{"compound": "V2B (vanadium boride)", "space_group": "I4/mcm", "method": "DFT-PBEsol", "compression modulus [GPa]": 258}
{"compound": "Hf2NbCN", "space_group": "R3m", "method": "PET-MAD-S 1.6 (machine-learned potential)", "compression modulus [GPa]": 194}
{"compound": "intermetallic PdNiBi", "space_group": "P-62m", "method": "DFT-HSE06", "compression modulus [GPa]": 114}
{"compound": "intermetallic Ta3W2Ru", "space_group": "P4/mmm", "method": "DFT-HSE06", "compression modulus [GPa]": 271}
{"compound": "Al2TaNbO8 (aluminum tantalum niobium oxide)", "space_group": "Immm", "method": "MACE-MPA-0+D3(BJ) (machine-learned potential)", "compression modulus [GPa]": 211}
{"compound": "Ba2WO4 (barium tungsten oxide)", "space_group": "I4/mmm", "method": "SevenNet-l3i5 (machine-learned potential)", "remark": "doubtful: it relaxed to a cell whose proportions differ from the given one's by over 8%", "compression modulus [GPa]": 84}
{"compound": "intermetallic Mg2PtAl", "space_group": "P6_3/mmc", "method": "SevenNet-0 (machine-learned potential)", "compression modulus [GPa]": 96}
{"compound": "InGa2Al2Sb5", "space_group": "I-4m2", "method": "DFT-PBEsol", "compression modulus [GPa]": 50}
{"compound": "Sr2Ru4GaGeAs2", "space_group": "Amm2", "method": "PET-OMat-S (machine-learned potential)", "compression modulus [GPa]": 73}
{"compound": "Ti3N", "space_group": "R-3c", "method": "GFN1-xTB (tight binding)", "compression modulus [GPa]": 185}
{"compound": "NaCaP (sodium calcium phosphide)", "space_group": "P4/nmm", "method": "DFT-PBEsol", "compression modulus [GPa]": 44}
{"compound": "CaCd2Sb2", "space_group": "C2/m", "method": "PET-OMAD-S (machine-learned potential)", "compression modulus [GPa]": 44}
{"compound": "SnGe4Si", "space_group": "P3m1", "method": "GFN1-xTB (tight binding)", "compression modulus [GPa]": 67}
{"compound": "intermetallic ZnHg2Cu3", "space_group": "P-3m1", "method": "DFT-PBEsol", "compression modulus [GPa]": 124}
{"compound": "Si5C2Ge2Sn", "space_group": "R3m", "method": "PET-MAD-S 1.6 (machine-learned potential)", "compression modulus [GPa]": 90}
{"compound": "BaIrF6 (barium iridium fluoride)", "space_group": "R-3m", "method": "SevenNet-0 (machine-learned potential)", "compression modulus [GPa]": 47}
{"compound": "PtSeO4", "space_group": "I-4", "method": "DFT-PBEsol", "compression modulus [GPa]": 53}
{"compound": "TeAsBr", "space_group": "P3m1", "method": "PET-MAD-S 1.6+D3(BJ) (machine-learned potential)", "compression modulus [GPa]": 24}
{"compound": "InAl2Ga3N6 (indium aluminum gallium nitride)", "space_group": "P1", "method": "PET-OMAD-S (machine-learned potential)", "compression modulus [GPa]": 176}
{"compound": "Y3ScP4 (yttrium scandium phosphide)", "space_group": "Pm-3m", "method": "PET-OMAD-S (machine-learned potential)", "compression modulus [GPa]": 93}
{"compound": "Li4TiSnN4 (lithium titanium tin nitride)", "space_group": "C2/m", "method": "DFT-PBEsol", "compression modulus [GPa]": 127}
{"compound": "intermetallic Co3PtNi2", "space_group": "P3m1", "method": "PET-OMat-S (machine-learned potential)", "compression modulus [GPa]": 192}
{"compound": "LaAuS2 (lanthanum gold sulfide)", "space_group": "Pnnm", "method": "SevenNet-l3i5 (machine-learned potential)", "compression modulus [GPa]": 45}
{"compound": "La6Al2NO", "space_group": "Fm-3m", "method": "DFT-PBEsol", "compression modulus [GPa]": 73}